When an In atom (neighbours O at 2.01, 2.11, 2.20, 2.22 and 2.30 Å; nearest metal Ga at 3.13 Å; 4.67 Å from the defect) at an O vacancy (charge +1; the missing O was bonded to 1 In, 1 Ga and 1 Zn; nearest metals Ga at 1.9 Å, Zn at 2.3 Å, In at 2.5 Å, Zn at 3.2 Å and In at 3.4 Å) in amorphous form of InGaZnO4 is calculated with LAK on r2SCAN geometries (remark: a learned potential made the glass; it may ionize in a larger cell; this form is never the stable one in HSE06), the Ns↑ − Ns↓ in the atom's PAW sphere is 0.005 electrons, the spin-up minus spin-down p occupancy of the atom's PAW sphere is 0.003 electrons and the d-orbital spin population in the atom's PAW sphere is 0.001 electrons.